formula & space group & case & functional & result \\
\hline
cubic antiperovskite Sr3SiO & Pm-3m & temperature: 300, bands: hse06, doping: 20 & Boltzmann transport at a constant relaxation time (r2SCAN's bands fitted to HSE06's, with spin-orbit coupling) & n-type Seebeck coefficient S (CRTA, n = 10²⁰ cm⁻³, T = 300 K) -47 μV K⁻¹; n-type conductivity mass at 300 K and a doping level of 10²⁰ cm⁻³ 0.23 m_e; Fermi surface complexity factor at 300 K for an electron concentration of 10²⁰ cm⁻³ 1.8; maximum n-type power factor at 300 K (τ = 10 fs) 3.9 μW/(cm K²); peak thermoelectric power factor (PF) for electrons along the most favorable axis at 300 K with a constant relaxation time of 10 fs 3.9 μW/(cm K²); best-to-worst-axis S²σ ratio at 300 K, at the electron concentration that maximises the best-axis S²σ 1.0 \\
orthorhombic Ba2Sr4Ge3N4 & #68 & temperature: 300, bands: hse06, doping: 20 & Boltzmann transport at a constant relaxation time (r2SCAN's bands fitted to HSE06's, with spin-orbit coupling) & n-type Seebeck coefficient S (CRTA, n = 10²⁰ cm⁻³, T = 300 K) -32 μV K⁻¹; n-type conductivity mass at 300 K and a doping level of 10²⁰ cm⁻³ 3.71 m_e; Fermi surface complexity factor at 300 K for an electron concentration of 10²⁰ cm⁻³ 1.2; maximum n-type power factor at 300 K (τ = 10 fs) 7.3 μW/(cm K²); peak thermoelectric power factor (PF) for electrons along the most favorable axis at 300 K with a constant relaxation time of 10 fs 14.3 μW/(cm K²); best-to-worst-axis S²σ ratio at 300 K, at the electron concentration that maximises the best-axis S²σ 5.2 \\
GeAs3 & R-3m & temperature: 300, bands: hse06, doping: 20 & Boltzmann transport at a constant relaxation time (r2SCAN's bands fitted to HSE06's, with spin-orbit coupling) & n-type Seebeck coefficient S (CRTA, n = 10²⁰ cm⁻³, T = 300 K) -21 μV K⁻¹; n-type conductivity mass at 300 K and a doping level of 10²⁰ cm⁻³ 0.37 m_e; Fermi surface complexity factor at 300 K for an electron concentration of 10²⁰ cm⁻³ 4.9; Seebeck coefficient at 300 K and a hole concentration of 10²⁰ cm⁻³ in the constant relaxation time approximation -7 μV K⁻¹; conductivity effective mass at a hole concentration of 10²⁰ cm⁻³ and 300 K 0.25 m_e; Fermi surface complexity factor at 300 K for a hole concentration of 10²⁰ cm⁻³ 2.1 \\
cubic NiHf2S4 (nickel hafnium sulfide) & #227 & - & Boltzmann transport at a constant relaxation time (r2SCAN's bands fitted to HSE06's, with spin-orbit coupling) & n-type Seebeck coefficient S (CRTA, n = 10²⁰ cm⁻³, T = 300 K) -85 μV K⁻¹; conductivity effective mass at a hole concentration of 10²⁰ cm⁻³ and 300 K 0.41 m_e; Seebeck coefficient at 300 K and a hole concentration of 10²⁰ cm⁻³ in the constant relaxation time approximation 115 μV K⁻¹; best-to-worst-axis S²σ ratio at 300 K, at the electron concentration that maximises the best-axis S²σ 1.0; best-to-worst-axis S²σ ratio at 300 K, at the hole concentration that maximizes the best-axis S²σ 1.0; Fermi surface complexity factor at 300 K for an electron concentration of 10²⁰ cm⁻³ 8.2 \\
rhombohedral La-Sc-Pd-Bi compound LaScPd2Bi2 & #160 & temperature: 300, bands: hse06, doping: 20 & Boltzmann transport at a constant relaxation time (r2SCAN's bands fitted to HSE06's, with spin-orbit coupling) & n-type Seebeck coefficient S (CRTA, n = 10²⁰ cm⁻³, T = 300 K) -207 μV K⁻¹; n-type conductivity mass at 300 K and a doping level of 10²⁰ cm⁻³ 0.60 m_e; Fermi surface complexity factor at 300 K for an electron concentration of 10²⁰ cm⁻³ 7.0; maximum n-type power factor at 300 K (τ = 10 fs) 21.9 μW/(cm K²); peak thermoelectric power factor (PF) for electrons along the most favorable axis at 300 K with a constant relaxation time of 10 fs 22.4 μW/(cm K²); best-to-worst-axis S²σ ratio at 300 K, at the electron concentration that maximises the best-axis S²σ 1.0 \\